DFT-r2SCAN predicts that 1L SiGeSeTe (SnS-type, top Si/Te, bottom Ge/Se) (zero polar displacement, variable-cell relaxed) (remark: not checked against measurements; the gap closes away from the polar form, so it's sensitive to the k-mesh) has an energy relative to the polar form of 132.17 meV per 4-atom cell.